Computed values

Crystal & Theory & Remark & Valence band offset of the bottom layer with respect to the top layer [eV] \\
\hline
1L-GeS/1L-ZrSeS & r²SCAN+rVV10 with HSE06 band edges & this method failed a lab check: barrier for holes & -0.623 \\
HfNBr on In2Se3-oct & r²SCAN+rVV10 with HSE06 band edges & this method failed a lab check: barrier for holes & 0.130 \\
1L-HfNI/1L-antimonene & r²SCAN+rVV10 with HSE06 band edges & this method failed a lab check: barrier for holes & 0.417 \\
1L-PtTeSe/1L-Mo$_{0.75}$W$_{0.25}$Te$_2$ & r²SCAN+rVV10 with HSE06 band edges & this method failed a lab check: barrier for holes & 0.397 \\